a-InGaZnO4 (cooling rate 270 K/ps), O atom (neighbours In at 2.09 Å (which has 6 O), In at 2.10 Å (5 O), In at 2.30 Å (6 O)), quenched sample #8, defects: none, rearranged to lower energy, broadening: 1 eV, energy calibration: measured ZnO peak
functional: r2SCAN with half a core hole
remark: such values missed their lab check; a learned potential made the glass
O K-edge onset energy (σ = 0.25 Mb): 530.90 eV
E_centroid (O K-edge XAS, 528–548 eV): 538.34 eV
energy of the 1st of 4 peaks in the oxygen K-edge X-ray absorption spectrum: 532.9 eV
position of the 2nd of 4 oxygen K-edge absorption peaks: 535.6 eV
O K-edge absorption peak energy (3rd of 4 peaks): 537.7 eV
energy of the 4th of 4 peaks in the oxygen K-edge X-ray absorption spectrum: 543.5 eV

Ir (space group Fm-3m, no. 225), randomly distributed substitutional Pt on Ir sites, 25.0 defects per 100 lattice sites
functional: r2SCAN on PBEsol geometries
approximate relative contribution of iridium to the PDOS at EF: 77 %
approximate relative contribution of platinum to the PDOS at EF: 23 %

gas-phase reaction between IrH(PF3)4 and NH2 yielding Ir(PF3)4 and NH3 by abstraction
functional: ωB97M-V//ωB97X-D3(BJ)
remark: this method missed its lab check on transition metals' reaction enthalpies; strong spin-orbit coupling is left out
enthalpy change from reactants to products at 298 K: -95.5 kJ/mol
reaction free energy ΔG at 100 °C and 1 bar: -96.8 kJ/mol
reaction free energy ΔG at 200 °C and 1 bar: -96.9 kJ/mol
reaction free energy ΔG at 300 °C and 1 bar: -96.9 kJ/mol
reaction free energy ΔG at 400 °C and 1 bar: -96.7 kJ/mol

amorphous SiBCN with 8 at.% H (Si28B24N54C8H10 model), reaction Si-C + CH3OH → Si-OCH3 + H-C of one molecule with one Si-C bond, scission of a representative 1.9 Å bond, with 2 N and 2 C around the attacked silicon and 2 B and 2 Si around the leaving carbon, whose other bonds lie 95°, 115° and 130° from it
functional: PBE0-D3(BJ) on r2SCAN+rVV10 geometries
remark: not checked against measurements; the glass is a bond-switching model; other bonds change too; this glass's gap and easiest reactions may be those of defects
energy of the pre-reaction complex relative to the gas-phase molecule and the bare glass: 0.68 eV

α-quartz SiO2(10-10) with 7.6 vicinal silanols per nm², etch step (*O)2Si(OH)2 + H2O(g) + H2O(g) → (*O)Si(OH)3 + *OH + H2O(g) (H2O breaking the Si-O back bond, with a second H2O as the proton's relay; once the site has reacted with 1 H2O), simulation box with 1.31 nm² in-plane area
functional: r2SCAN+rVV10
position of the slab's highest filled level prior to reaction, with the vacuum level set to zero: -8.52 eV
lowest unoccupied level of the slab relative to the vacuum level before reaction: -2.19 eV
dipole change Δμ per cell along the outward surface normal (TS minus starting surface): 0.72 e Å

ZB GaAs, N–Ga complex (N_As–Ga_As), charge +1, spin 1/2, about C1 symmetry, nucleus: Ga with 3 As at 2.43 to 2.45 Å and 1 Ga at 2.56 Å, 2.56 Å from the atom with the most spin
functional: DD-PBE0 on HSE06 geometries
remark: the isotropic part lacks core polarization
gallium-69 contact hyperfine constant: 209 MHz
b(⁶⁹Ga) (axial hf term, A∥ = a + 2b): 56.1 MHz

a 5-atom Nb cluster on monolayer WSe2, lowest form found, unreacted with the surface
functional: r2SCAN+rVV10
remark: this method missed its lab check; the intact adatom is only metastable; the program warned about an electronic state
energy gain per atom on clustering of isolated adatoms (positive if clustering is favorable): 2.39 eV
energy to remove one atom from the cluster as an isolated adatom: 3.70 eV

baddeleyite-type HfO2, Zr–Mg complex (Zr_Hf–Mg_Hf), charge -1, spin 1/2, about C1 symmetry, nucleus: O with 2 Hf at 2.16 to 2.23 Å and 1 Mg at 2.17 Å, with the most spin
functional: PBEsol on HSE06 geometries
remark: this charge is never the stable one
¹⁷O Fermi contact term: -21.2 MHz
¹⁷O dipolar hyperfine coupling T (A∥ = a_iso + 2T): -86.0 MHz
¹⁷O quadrupolar coupling constant CQ: -9.46 MHz
Voronoi spin population of the atom: 0.593 electrons